Simulation summary

| Compound | Symmetry | Case | Method | Lowest zone-centre optic mode frequency (negative when imaginary) [1/cm] |
|---|---|---|---|---|
| rhombohedral lithium scandium tetrafluoride (LiScF₄) | R3̄m | in the LiGaF₄ lattice | SevenNet-0 (machine-learned potential) | 44.90 |